Computed values

O-decorated V_S near the interface between amorphous HfO<sub>2</sub> and monolayer MoS<sub>2</sub>, defect depth 1.5 Å from interface 1, host monolayer MoS<sub>2</sub> / HSE06+D3(BJ) (remark: one site in one model; not checked against measurements) / binding energy (positive if bound) relative to a free O atom (charge 0 before and after): 6.86 eV / binding energy (positive if bound) relative to a free O atom (Fermi level at the VBM of monolayer MoS2): 6.67 eV / binding energy (positive if bound) relative to a free O atom (Fermi level at mid-gap of monolayer MoS2): 6.86 eV / binding energy (positive if bound) relative to a free O atom (Fermi level at the CBM of monolayer MoS2): 6.05 eV